Computed values

Compound	Space group	Case	Method	Computed E_gap [eV]
AlN₅Sc₂Y₂	R3m, #160	ε_[11̄00] = -1%, uniaxial	evGW0@r²SCAN	0.83
GaNb₅	Cmmm, #65	-	r2SCAN meta-GGA	0.00
Ga4Al3N3Sb4	R3m	-	HSE06 hybrid DFT	0.00
Co₃MoRu₃Ti	P4mm, #99	-	HSEsol+SOC	0.00